DFT results

When the point defect Cu(Si) (site 5 of 8) in 24R-SiC [R3m, No. 160] (with 3.12% copper) is calculated with r2SCAN (remark: doubtful: the moment doesn't fit the electron count, so bands are partly filled on this k-mesh), the net spin moment of the cell is 1.625 μB and the largest spin moment on one atom is 0.328 μB.
We ran r2SCAN+rVV10 on the point defect O(F) (site 1 of 3) in NiBF5 [C2/c, No. 15] (site fraction 1/20) (remark: not the ground state) and found that its net spin moment of the cell is 9 μB and its largest spin moment on one atom is 1.823 μB.
We ran optPBE-vdW on the point defect V(N)^0 (next to 3 Ga and 1 Y) in YGa6AlN8 [P-42m, No. 111] (32-atom supercell) (remark: doubtful) and found that its net spin moment of the cell is 0.405 μB and its largest spin moment on one atom is 0.075 μB.
We ran r2SCAN on the point defect Hf(Sc) in B2 ScCo (site fraction 1/16) (remark: doubtful: the moment doesn't fit the electron count, so bands are partly filled on this k-mesh) and found that its net spin moment of the cell is 4.112 μB and its largest spin moment on one atom is 1.028 μB.
When the point defect Te(Cl) in Cs2MgMnCl6 [I4/mmm, No. 139] (site fraction 1/18) is calculated with AM05 (remark: doubtful: the moment doesn't fit the electron count, so bands are partly filled on this k-mesh), the net spin moment of the cell is 15.33 μB and the largest spin moment on one atom is 4.601 μB.
When the point defect Ge(S) (site 3 of 3) in HfS3 [P2_1/m, No. 11] (site fraction 1/24) is calculated with r2SCAN+D3(BJ), the net spin moment of the cell is 2 μB and the largest spin moment on one atom is 0.577 μB.
We ran HSE06 on a vanadium dopant on a nickel site in Ni2In3 [P-3m1, No. 164] (site fraction 1/12) (remark: doubtful) and found that its net spin moment of the cell is 3.124 μB.
When a neutral C-on-Br antisite in Ba2CN2BrI [Cm] (28-atom cell) is calculated with PBEsol (remark: doubtful: it relaxed to a cell whose proportions differ from the given one's by over 8%), the net spin moment of the cell is 3 μB and the largest spin moment on one atom is 2.309 μB.
When the point defect P(O) (next to 1 Nb) in wolframite-type InNbO4 (site fraction 1/16) is calculated with PBEsol, the net spin moment of the cell is 1 μB and the largest spin moment on one atom is 0.392 μB.
When NaAl11N12 [R3, No. 146] (well-separated dopants) is calculated with HSE06 (remark: doubtful: the cell, or its vacuum, may be too small for this result), the net spin moment of the cell is 2 μB.
When H substituting for O (site 2 of 2) in ramsdellite TiO2 [Pnma] (1 in 16) is calculated with PBEsol+SOC, the net spin moment of the cell is 0.998 μB, the largest spin moment on one atom is 0.326 μB and the largest orbital moment on one atom, in size is 0.006 μB.
We ran r2SCAN+D3(BJ) on the point defect V(Sb)^0 (8-fold site) in Zr3Pt4Sb4 [I-42m, No. 121] (33-atom supercell) (remark: doubtful: the moment doesn't fit the electron count, so bands are partly filled on this k-mesh) and found that its net spin moment of the cell is 0.630 μB and its largest spin moment on one atom is 0.065 μB.
We ran r2SCAN on the point defect As(S) (site 3 of 4) in RbSbS2 [P-1, No. 2] (site fraction 1/16) and found that its net spin moment of the cell is 1 μB and its largest spin moment on one atom is 0.450 μB.
When Pb substituting for Al in Ga3AlN2P2 [Amm2] (1 in 4) is calculated with r2SCAN+rVV10, the net spin moment of the cell is 0.926 μB and the largest spin moment on one atom is 0.184 μB.
We ran PBEsol on the point defect Hg(Tl) in RbTlI2 [R3m, No. 160] (site fraction 1/7) and found that its net spin moment of the cell is 1 μB and its largest spin moment on one atom is 0.392 μB.
We ran HSE06 on the point defect S(Se) in NaGdSe2 [R-3m, No. 166] (with 7.14% sulfur) and found that its net spin moment of the cell is 49 μB and its largest spin moment on one atom is 7.027 μB.
When the point defect Mn(Cd) (site 2 of 3) in ordered Cd0.75Hg0.25S [Pm, No. 6] (site fraction 1/12) is calculated with r2SCAN, the net spin moment of the cell is 5 μB and the largest spin moment on one atom is 4.373 μB.
When the point defect Co(Cu) in ordered CuAlS0.5Se1.5 [C2, No. 5] (with 12.5% cobalt) is calculated with PBEsol, the net spin moment of the cell is 2 μB and the largest spin moment on one atom is 1.623 μB.
When the point defect Sb(Mn) in Y2ZnMnO6 [C2/m, No. 12] (site fraction 1/4) is calculated with PBEsol, the net spin moment of the cell is 8 μB and the largest spin moment on one atom is 2.260 μB.
When Pb substituting for Al in ZnInAlTe4 [I-4] (1 in 5) is calculated with LDA, the net spin moment of the cell is 0.988 μB and the largest spin moment on one atom is 0.205 μB.
We ran AK13 on the point defect Ir(i)^0 in Sr3NiIrO6 [R-3c, No. 167] (44-atom supercell) and found that its net spin moment of the cell is 11 μB and its largest spin moment on one atom is 1.602 μB.
We ran r2SCAN on the point defect V(Mn)^0 in Cs2MnSe2 [Ibam, No. 72] (30-atom supercell) (remark: not the ground state) and found that its net spin moment of the cell is 23 μB and its largest spin moment on one atom is 4.408 μB.
When the point defect H(O) (site 3 of 3) in Ta2O5 [Cmmm, No. 65] (with 10% hydrogen) is calculated with r2SCAN, the net spin moment of the cell is 0.920 μB and the largest spin moment on one atom is 0.175 μB.
When Ru substituting for Sn in L12 Pd3Sn [Pm-3m] (1 in 8) is calculated with PBEsol (remark: doubtful: the moment doesn't fit the electron count, so bands are partly filled on this k-mesh), the net spin moment of the cell is 3.591 μB and the largest spin moment on one atom is 2.004 μB.